Calculated properties

[LDA] rutile TiO₂, shear strain of +4.5% between the [100] and [001] directions: energy difference ΔE with respect to the unstrained lattice = 7.919 meV/atom, shear stress = 5.571 GPa
[CHGNet 0.3.0 (machine-learned potential)] TiNbVN₃ (P3m1, trigonal), (11-20)-plane biaxial strain: +1.6%, cell clamped out of plane: energy difference ΔE with respect to the unstrained lattice = 8.490 meV/atom, average in-plane stress (tensile positive) = 8.221 GPa